DFT results

We ran r2SCAN+rVV10 and r2SCAN on Ba2Sr3CaS6 in C2/m and found that its Fröhlich coupling constant α for holes is 2.76, its hole-polaron binding energy Eb is 98 meV, its m* (hole polaron) is 1.7 m_0 and its average longitudinal optical (LO) phonon energy is 34 meV.
When MgB12C2 in Imma is calculated with DFT (r2SCAN), the Fröhlich coupling constant α for holes is 1.08, the hole-polaron binding energy Eb is 36 meV, the m* (hole polaron) is 1.3 m_0 and the average longitudinal optical (LO) phonon energy is 34 meV.